formula & system & theory & remark & N 1s core-level binding energy (CLBE, from the surface's pre-adsorption vacuum level, aligned to one measured peak) [eV] & N 1s CLS relative to the substrate component [eV] & initial-state component of the N 1s binding energy shift with respect to the substrate line [eV] & ΔBE_final(N 1s) vs. substrate peak [eV] \\
\hline
pristine β-Si3N4(0001) & surface N atom (bonded to 2 Si, and to Si of the adsorbate; 0.2 Å below the adsorbate-free surface's top heavy atom) beside reacted SiMe3(NHSiMe3) (split into C5H16NSi2 (on N and Si) and CH3 (on Si)), coverage 0.67 per nm² & r2SCAN ΔSCF on r2SCAN+rVV10 geometries & its lab check passed, but had no case like this; the surface is metastable, as it has a lower form; other products may be lower & 403.09 & 0.46 & 0.41 & 0.05 \\